First-principles data

| Crystal | Space group | Functional | Result | measured |
|---|---|---|---|---|
| chalcopyrite cadmium germanium diphosphide | - | Boltzmann equation in r²SCAN | off-diagonal fraction κOD/κL at 300 K (BTE, r2SCAN) 1.00 %; max/min LTC anisotropy at 300 K (DFT-r2SCAN + BTE) 1.00; lattice thermal conductivity along the least conductive direction at 300 K (BTE, r2SCAN) 14.09 W/m·K; mean fractional phonon linewidth at T = 300 K from r²SCAN Boltzmann transport calculations 0.70 %; orientation-averaged phonon thermal conductivity at 300 K from r²SCAN Boltzmann transport calculations 14.10 W/m·K | thermal conductivity = 11 W/(m K) (298 K) |
| ZnInAsTe | R3m | Boltzmann equation in r²SCAN | off-diagonal fraction κOD/κL at 300 K (BTE, r2SCAN) 0.53 %; max/min LTC anisotropy at 300 K (DFT-r2SCAN + BTE) 1.25; lattice thermal conductivity along the least conductive direction at 300 K (BTE, r2SCAN) 10.14 W/m·K; mean fractional phonon linewidth at T = 300 K from r²SCAN Boltzmann transport calculations 1.53 %; orientation-averaged phonon thermal conductivity at 300 K from r²SCAN Boltzmann transport calculations 11.80 W/m·K | - |
| ScAsTe | Pnma | Boltzmann equation in r²SCAN | off-diagonal fraction κOD/κL at 300 K (BTE, r2SCAN) 3.61 %; ratio of the largest to the smallest principal lattice thermal conductivity at 300 K calculated with r2SCAN 1.7; lattice thermal conductivity along the least conductive direction at 300 K (r2SCAN) 3.39 W/m·K; mean phonon Γ/ω (r2SCAN, 300 K) 1.1 %; orientation-averaged phonon thermal conductivity at 300 K from r²SCAN Boltzmann transport calculations 4.50 W/m·K | - |
| carlfriesite (CaTe3O8) | - | Boltzmann equation in r²SCAN | off-diagonal fraction κOD/κL at 300 K (BTE, r2SCAN) 9.53 %; max/min LTC anisotropy at 300 K (DFT-r2SCAN + BTE) 2.16; lattice thermal conductivity along the least conductive direction at 300 K (BTE, r2SCAN) 2.69 W/m·K; mean fractional phonon linewidth at T = 300 K from r²SCAN Boltzmann transport calculations 1.75 %; orientation-averaged phonon thermal conductivity at 300 K from r²SCAN Boltzmann transport calculations 4.08 W/m·K; direction-averaged κL (r2SCAN, 300 K, 20 nm grains) 1.95 W/m·K | - |
| Cu2ZnSiTe2Se2 | C2 | Boltzmann equation in r²SCAN | off-diagonal fraction κOD/κL at 300 K (BTE, r2SCAN) 1.43 %; max/min LTC anisotropy at 300 K (DFT-r2SCAN + BTE) 1.17; lattice thermal conductivity along the least conductive direction at 300 K (BTE, r2SCAN) 5.19 W/m·K; mean fractional phonon linewidth at T = 300 K from r²SCAN Boltzmann transport calculations 1.67 %; r²SCAN-calculated mean κph at 300 K 5.75 W/m·K | - |
| CaYO(BO3) | Pnma | Boltzmann equation in r²SCAN | off-diagonal fraction κOD/κL at 300 K (BTE, r2SCAN) 8.01 %; max/min LTC anisotropy at 300 K (DFT-r2SCAN + BTE) 1.92; lattice thermal conductivity along the least conductive direction at 300 K (BTE, r2SCAN) 3.86 W/m·K; mean fractional phonon linewidth at T = 300 K from r²SCAN Boltzmann transport calculations 1.59 %; orientation-averaged phonon thermal conductivity at 300 K from r²SCAN Boltzmann transport calculations 5.17 W/m·K | - |
| GdGaO3 | Pnma | Boltzmann equation in r²SCAN | off-diagonal fraction κOD/κL at 300 K (BTE, r2SCAN) 7.51 %; mean fractional phonon linewidth at T = 300 K from r²SCAN Boltzmann transport calculations 2.33 % | - |
| YAl3N4 | Cm | Boltzmann equation in r²SCAN | off-diagonal fraction κOD/κL at 300 K (BTE, r2SCAN) 0.00 %; max/min LTC anisotropy at 300 K (DFT-r2SCAN + BTE) 2.26; lattice thermal conductivity along the least conductive direction at 300 K (BTE, r2SCAN) 19.11 W/m·K; mean phonon Γ/ω (r2SCAN, 300 K) 0.6 %; orientation-averaged phonon thermal conductivity at 300 K from r²SCAN Boltzmann transport calculations 28.43 W/m·K | - |
| ZnIn2GeAs4 | I-42m | Boltzmann equation in r²SCAN+rVV10 | off-diagonal fraction κOD/κL at 300 K (BTE, r2SCAN) 0.82 %; max/min LTC anisotropy at 300 K (DFT-r2SCAN + BTE) 1.03; lattice thermal conductivity along the least conductive direction at 300 K (BTE, r2SCAN) 13.09 W/m·K; mean fractional phonon linewidth at T = 300 K from r²SCAN Boltzmann transport calculations 1.07 %; orientation-averaged phonon thermal conductivity at 300 K from r²SCAN Boltzmann transport calculations 13.35 W/m·K; r²SCAN+rVV10 κl,avg at T = 300 K and grain size d = 20 nm 2.62 W/m·K | - |
| Zn2MoO4(SeO3) | P21 | Boltzmann equation in r²SCAN | off-diagonal fraction κOD/κL at 300 K (BTE, r2SCAN) 32.79 %; ratio of the largest to the smallest principal lattice thermal conductivity at 300 K calculated with r2SCAN 1.32; lattice thermal conductivity along the least conductive direction at 300 K (r2SCAN) 1.07 W/m·K; mean phonon Γ/ω (r2SCAN, 300 K) 5.0 %; orientation-averaged phonon thermal conductivity at 300 K from r²SCAN Boltzmann transport calculations 1.19 W/m·K | - |
| CuBe2GaTe4 | I-42m | Boltzmann equation in r²SCAN | off-diagonal fraction κOD/κL at 300 K (BTE, r2SCAN) 0.39 %; max/min LTC anisotropy at 300 K (DFT-r2SCAN + BTE) 1.19; lattice thermal conductivity along the least conductive direction at 300 K (BTE, r2SCAN) 17.51 W/m·K; mean fractional phonon linewidth at T = 300 K from r²SCAN Boltzmann transport calculations 0.73 %; orientation-averaged phonon thermal conductivity at 300 K from r²SCAN Boltzmann transport calculations 19.70 W/m·K | - |
| Pr3GaTe2 | Fddd | Boltzmann equation in r²SCAN+rVV10 | off-diagonal fraction κOD/κL at 300 K (BTE, r2SCAN) 6.00 %; mean fractional phonon linewidth at T = 300 K from r²SCAN Boltzmann transport calculations 0.50 % | - |